First-principles data

LAK gives L12 YIn3 (r2SCAN structure) a ρ₀λ product (constant mean free path approximation) of 11.7 ×10⁻¹⁶ Ω m². r²SCAN predicts that Zr2Cd [I4/mmm] (r2SCAN structure) has an a-axis ρ₀λ figure of merit in the constant-mean-free-path approximation of 11.4 ×10⁻¹⁶ Ω m², a product of bulk resistivity and electron mean free path for current along c, with constant mean free path of 17.8 ×10⁻¹⁶ Ω m² and a ρλ product (constant mean free path, from the direction-averaged conductivity) of 13.0 ×10⁻¹⁶ Ω m². GGA-PBEsol predicts that AgAuZn2 [Fm-3m] (remark: not checked against measurements) has a ρ₀λ product (constant mean free path approximation) of 8.38 ×10⁻¹⁶ Ω m². HSE predicts that Y2Cu2In [P4/mbm, no. 127] (r2SCAN structure) has an a-axis ρ₀λ figure of merit in the constant-mean-free-path approximation of 17.6 ×10⁻¹⁶ Ω m², a product of bulk resistivity and electron mean free path for current along c, with constant mean free path of 9.35 ×10⁻¹⁶ Ω m² and a ρλ product (constant mean free path, from the direction-averaged conductivity) of 13.6 ×10⁻¹⁶ Ω m². r²SCAN with spin–orbit coupling predicts that YNi4B [P6/mmm, no. 191] (r2SCAN structure) has an a-axis ρ₀λ figure of merit in the constant-mean-free-path approximation of 24.9 ×10⁻¹⁶ Ω m², a product of bulk resistivity and electron mean free path for current along c, with constant mean free path of 9.27 ×10⁻¹⁶ Ω m² and a ρλ product (constant mean free path, from the direction-averaged conductivity) of 15.9 ×10⁻¹⁶ Ω m². RPBE predicts that RuSb [Pnma] (remark: not checked against measurements) has an a-axis ρ₀λ figure of merit in the constant-mean-free-path approximation of 15.9 ×10⁻¹⁶ Ω m², a ρ₀λ product along b (constant mean free path approximation) of 9.13 ×10⁻¹⁶ Ω m², a product of bulk resistivity and electron mean free path for current along c, with constant mean free path of 14.1 ×10⁻¹⁶ Ω m² and a ρλ averaged over directions at constant λ of 12.3 ×10⁻¹⁶ Ω m². HSE gives BaAu2Sb2 [P21/m] (r2SCAN structure, axes b < a < c) (remark: without dispersion, so weakly bound layers or chains may lie too far apart) a ρλ product (constant mean free path, from the direction-averaged conductivity) of 23.5 ×10⁻¹⁶ Ω m². LAK predicts that La3Pd5Si [Imma, no. 74] (r2SCAN structure, axes a < c < b) has an a-axis ρ₀λ figure of merit in the constant-mean-free-path approximation of 26.3 ×10⁻¹⁶ Ω m², a ρ₀λ product along b (constant mean free path approximation) of 34.1 ×10⁻¹⁶ Ω m², a product of bulk resistivity and electron mean free path for current along c, with constant mean free path of 38.0 ×10⁻¹⁶ Ω m² and a ρλ product (constant mean free path, from the direction-averaged conductivity) of 32.0 ×10⁻¹⁶ Ω m². LAK gives Cu3Au-type Ni3Sn (r2SCAN structure) a ρ₀λ product (constant mean free path approximation) of 28.1 ×10⁻¹⁶ Ω m². r²SCAN predicts that FeSi-type ZrSb (r2SCAN structure) has a ρ₀λ product (constant mean free path approximation) of 19.0 ×10⁻¹⁶ Ω m². RPBE predicts that WAlB [Cmcm] (remark: not checked against measurements) has an a-axis ρ₀λ figure of merit in the constant-mean-free-path approximation of 14.2 ×10⁻¹⁶ Ω m², a ρ₀λ product along b (constant mean free path approximation) of 52.3 ×10⁻¹⁶ Ω m², a product of bulk resistivity and electron mean free path for current along c, with constant mean free path of 23.6 ×10⁻¹⁶ Ω m² and a ρλ averaged over directions at constant λ of 22.7 ×10⁻¹⁶ Ω m². HSE gives TaRuP [Pnma, no. 62] (r2SCAN structure, axes b < a < c) an a-axis ρ₀λ figure of merit in the constant-mean-free-path approximation of 39.3 ×10⁻¹⁶ Ω m², a ρ₀λ product along b (constant mean free path approximation) of 35.7 ×10⁻¹⁶ Ω m², a product of bulk resistivity and electron mean free path for current along c, with constant mean free path of 67.3 ×10⁻¹⁶ Ω m² and a ρλ product (constant mean free path, from the direction-averaged conductivity) of 43.9 ×10⁻¹⁶ Ω m².